Calculated properties

Compound & Case & Theory & Ionization potential [eV] \\
\hline
2H-tungsten(IV) telluride & 2D sheet, 2 layers & B3LYP & 5.08 \\